DFT results

## rhombohedral intermetallic CuAu$_{4}$Ga$_{2}$ (R$\bar{3}$m)
r2SCAN meta-GGA results
Im ε$_{inter}$ at ħω = 3 eV: 12
Im ε$_{inter}$ at ħω = 5 eV: 5.3

## tetragonal barium magnesium platinum silicide (BaMg$_{2}$PtSi) (I4mm)
r2SCAN meta-GGA results
Im ε$_{inter}$ at ħω = 0.5 eV: 13
Im ε$_{inter}$ at ħω = 0.75 eV: 16
Im ε$_{inter}$ at ħω = 1 eV: 16
Im ε$_{inter}$ at ħω = 1.25 eV: 17
Im ε$_{inter}$ at ħω = 1.5 eV: 23
Im ε$_{inter}$ at ħω = 2 eV: 19

## tetragonal intermetallic Zr$_{5}$RuCu$_{4}$ (P4/mmm)
r2SCAN meta-GGA results
Im ε$_{inter}$ at ħω = 0.5 eV: 78
Im ε$_{inter}$ at ħω = 0.75 eV: 65
Im ε$_{inter}$ at ħω = 1 eV: 35
Im ε$_{inter}$ at ħω = 1.25 eV: 24
Im ε$_{inter}$ at ħω = 1.5 eV: 21
Im ε$_{inter}$ at ħω = 2 eV: 17

## rhombohedral intermetallic Ca$_{4}$Pt$_{2}$Cu (R$\bar{3}$m)
r2SCAN meta-GGA results
Im ε$_{inter}$ at ħω = 3 eV: 6.2
Im ε$_{inter}$ at ħω = 5 eV: 4.4